crystal	space group	functional	remark	result
C6H8F5NS	P-1	HSE06	-	calculated E_g 5.02 eV
IrLa2Rh4Sb3	P-4m2	r²SCAN	-	calculated E_g 0.00 eV
MgAg2Zn	Fm-3m	r²SCAN	-	Re(ε) at 633 nm -11; imaginary dielectric function ε_2(633 nm) 2.4
Rh6SnV	P4/mmm	r²SCAN	-	DOS at the Fermi level (SOC included) 0.60 per eV per atom
La2RuZn	Amm2	r²SCAN	-	intensity reflection coefficient at 450 nm 56 %; intensity reflection coefficient at 550 nm 55 %; intensity reflection coefficient at 633 nm 58 %; intensity reflection coefficient at 650 nm 58 %
Tl2GaCl3	Immm	r2SCAN+rVV10	-	Cl 3p electron count per atom (filled states) 5.4; occupied Cl 3p band centre relative to the VBM -2.74 eV
MgSe4Ti2	C2/m	HSE06	-	calculated direct band gap 0.96 eV
cementite (triiron carbide)	-	r²SCAN	-	intensity reflection coefficient at 450 nm 54 %; intensity reflection coefficient at 550 nm 57 %; intensity reflection coefficient at 633 nm 60 %; intensity reflection coefficient at 650 nm 60 %
IrNbRhRu	Pmmm	r²SCAN	-	interband contribution to ε_2 at 0.5 eV 52; interband contribution to ε_2 at 0.75 eV 39; interband contribution to ε_2 at 1 eV 34; interband contribution to ε_2 at 1.25 eV 40; interband contribution to ε_2 at 1.5 eV 34; interband contribution to ε_2 at 2 eV 40
Rh3SiZn2	Cmmm	r²SCAN	-	principal component of the electric field gradient at the silicon site -0.42 ×10²¹ V/m²; asymmetry parameter of the electric field gradient at Si 0.62
Au5La8Rh	I-4	r²SCAN	-	DOS at E_F 1.23 per eV per atom
GaRuZr	P-62m	r²SCAN	-	Ga 4p electron count per atom (filled states) 2.3; normalized first moment of the occupied Ga 4p projected density of states about E_F -2.74 eV
AuSbSe2	R-3m	r2SCAN with spin–orbit coupling	-	spin splitting of the valence band 0.00 meV; valence-band spin-splitting constant 0.00 eV Å; SOC-induced conduction-band spin splitting 0.00 meV; SOC-induced spin-splitting parameter α (conduction band) 0.00 eV Å
AsCs2LiS4	Fddd	r2SCAN+rVV10	-	closest As–S contact distance 2.17 Å; closest Li–S contact distance 2.41 Å; closest Cs–S contact distance 3.52 Å
CuNiSn	P42/mmc	r²SCAN	-	modulus of the copper nuclear quadrupole coupling e²Qq/h 31.5 MHz; highest-frequency Cu NQR line 17.9 MHz; principal component of the electric field gradient at the tin site 33.9 ×10²¹ V/m²; asymmetry parameter of the electric field gradient at Sn 0.31
Mn2O7PV	Cm	r2SCAN+U	-	valence-band effective DOS at 300 K 1.4e+20 per cm³; E(VB) − E(VB−1) in the spin channel of the valence-band maximum 0.33 eV; E_VBM − E_VBM(opposite spin) 1.75 eV
Al3PtY2	R-3m	r²SCAN	-	closest Pt–Al contact distance 2.72 Å; closest Y–Al contact distance 3.18 Å
aluminum(III) oxide (Al2O3)	P1	r²SCAN	-	Al 3p electron count per atom (filled states) 0.7; occupied Al 3p band centre relative to the VBM -4.26 eV; O 2p electron count per atom (filled states) 5.2; occupied O 2p band centre relative to the VBM -3.15 eV
AgCa3Mg5	P-62m	r²SCAN	metallic, and in good metals electrons carry most of the heat	Pugh ratio (K/G) 2.46; longitudinal wave velocity 4.61 km s⁻¹; shear wave velocity 2.37 km s⁻¹; average sound velocity 2.65 km s⁻¹; characteristic Debye temperature Θ 260 K; minimum lattice contribution to the thermal conductivity 0.57 W/(m K)
AuPdZn2	Pmma	r²SCAN	-	DOS at the Fermi level (SOC included) 0.26 per eV per atom
CoCuGeRh	F-43m	r²SCAN	-	CIELAB lightness L* 79; a* coordinate in CIELAB color space -2; CIELAB b* (+ yellow, − blue) 8; CIELAB chroma 8
YCoIrB2	I-4m2	r²SCAN	-	ρλ along the worst axis 17.7 ×10⁻¹⁶ Ω m²
Cu3Ag	P4/nmm	r²SCAN	-	plasma frequency ω_p 8.62 eV; Fermi velocity v_F (rms) 11.4 ×10⁵ m/s; resistivity–mean free path product (ρλ) 7.69 ×10⁻¹⁶ Ω m²; minimum unscreened plasma frequency 8.38 eV; largest intraband plasma frequency 8.73 eV; electrical resistivity times electron mean free path (ρ·λ) for transport along the best axis 7.31 ×10⁻¹⁶ Ω m²
AgCl6RbRh	P312	r2SCAN+rVV10	-	calculated energy gap E_g in the insulating spin channel 2.15 eV
CCaInLa2	P4/mmm	r²SCAN	-	ρλ along the worst axis 17.2 ×10⁻¹⁶ Ω m²
BaBi2SSc2	P4/mmm	r2SCAN+rVV10	-	stiffness matrix element C11 141 GPa; stiffness matrix element C12 18.9 GPa; stiffness matrix element C13 27.3 GPa; stiffness matrix element C33 57.3 GPa; stiffness matrix element C44 17.4 GPa; stiffness matrix element C66 33.3 GPa
As2Ba5OS	Cmc21	r2SCAN+rVV10	-	n-type DOS effective mass 0.50 mₑ; N_C (300 K) 8.9e+18 per cm³; energy distance from the lowest conduction band to the next 0.43 eV; m_h* 0.41 mₑ; density of states effective mass of holes 0.57 mₑ; valence-band effective DOS at 300 K 1.1e+19 per cm³
Sr2Rh4AuSb3	P-4m2	r²SCAN	-	closest Rh–Sb contact distance 2.55 Å; closest Rh–Au contact distance 2.65 Å; closest Sr–Rh contact distance 3.42 Å
NiSiY	P-6m2	r²SCAN	-	ρλ along the worst axis 14.3 ×10⁻¹⁶ Ω m²
Ni2CuAgN	P4/mmm	r²SCAN	-	interband contribution to ε_2 at 0.5 eV 33; interband contribution to ε_2 at 0.75 eV 27; interband contribution to ε_2 at 1 eV 25; interband contribution to ε_2 at 1.25 eV 18; interband contribution to ε_2 at 1.5 eV 14; interband contribution to ε_2 at 2 eV 14
Sr2RuO5	Pnma	r²SCAN	-	Ru 4d electron count per atom (filled states) 5.4; occupied Ru 4d band centre relative to the VBM -5.12 eV; O 2p electron count per atom (filled states) 5.0; occupied O 2p band centre relative to the VBM -2.93 eV
IrLa3PtRhSn3	P-6	r²SCAN	-	La 5d partial density of states at the Fermi level per eV per La atom 0.53; La 4f partial density of states at the Fermi level per eV per La atom 0.075; Rh 4d partial density of states at the Fermi level per eV per Rh atom 0.42; Ir 5d partial density of states at the Fermi level per eV per Ir atom 0.43; Pt 5d partial density of states at the Fermi level per eV per Pt atom 0.18; Sn 5s partial density of states at the Fermi level per eV per Sn atom 0.018